crystal; space group; theory; result
molybdenum(IV) chloride (MoCl4); P-31m; r2SCAN+U+rVV10; "basal-plane hole effective mass 7.4 m₀; hole mass parallel to the c-axis 4.0 m₀"
C3H7N3O4S; P21/c; r2SCAN+rVV10; "hole effective mass at 8° from the a axis 4.7 m₀; hole mass 8° off the ab-plane normal 7.9 m₀"
Na3Th(CO3)4; R32; r2SCAN; "basal-plane hole effective mass 21 m₀; hole mass parallel to the c-axis 40 m₀"
chalcopyrite lithium indium ditelluride; -; r2SCAN+rVV10; "basal-plane hole effective mass 0.74 m₀; hole mass parallel to the c-axis 0.66 m₀"